Simulation summary

PBE0-D3(BJ)//ωB97X-D3(BJ) predicts that the reactant complex of the gas-phase oxygen transfer WCp2 + N2O → WOCp2 + N2 (S = 1) (remark: not checked against measurements; strong spin-orbit coupling is left out) has an enthalpy at 298 K relative to the separated reactants of -8.7 kJ/mol.
HISS predicts that N vacancy close to the Si(001)/Si₄O₅N₂ interface (depth 1.7 Å in a-Si₄O₅N₂ from interface 1, site with 3 Si bonds, Fermi level at the Si valence-band maximum, referenced to N₂ molecules) (remark: one site in one model; the carrier is trapped on other atoms nearby; its rebonding leaves an atom further out short of a bond; not checked against measurements) has a formation energy (charge 0) of 4.66 eV.
r2SCAN+rVV10 predicts that polar orthorhombic (Pca21) Hf0.5Zr0.5O2 with Y on 12.5% of the cation sites and F on 6.25% of the anion sites (stress-free, one quasi-random Hf14Zr14Y4O60F4 cell, single domain, axis 1 the long one and 3 along the polarization as counted from fluorite) (remark: not checked against measurements) has a piezoelectric constant d33 of -2.3 pm/V, a piezoelectric constant d31 of -2.2 pm/V, a piezoelectric constant d32 of -2.1 pm/V, a piezoelectric constant d15 of -2.3 pm/V, a piezoelectric constant d24 of 7.5 pm/V and a piezoelectric constant d33,f of a clamped film (along c) of -3.67 pm/V.
PBEsol on HSE06 geometries gives interstitial H (charge +2; spin moment 1 μB; 5.0 Å into the amorphous Hf0.5Zr0.5O2 from the interface; nearest its centre are H at 0.0 Å, O at 1.0 Å and O at 2.1 Å) in a stack of amorphous Hf0.5Zr0.5O2 on amorphous SiO2 (remark: atoms' shifts narrowly missed their lab check; one small model of the interface) an initial-state O 1s binding-energy shift caused by the defect (one atom 2.8 Å from the defect's centre) of 1.48 eV, an initial-state O 1s binding-energy shift caused by the defect (one atom 3.0 Å from the defect's centre) of 0.39 eV, an initial-state O 1s binding-energy shift caused by the defect (one atom 3.1 Å from the defect's centre, the 3rd highest in value of 3 sorts there) of 0.23 eV, an initial-state O 1s binding-energy shift caused by the defect (one atom 3.1 Å from the defect's centre, the 2nd highest in value of 3 sorts there) of 0.29 eV, an initial-state O 1s binding-energy shift caused by the defect (one atom 3.1 Å from the defect's centre, the highest in value of 3 sorts there) of 0.36 eV and an initial-state Zr 3d binding-energy shift caused by the defect (one atom 3.1 Å from the defect's centre) of 0.51 eV.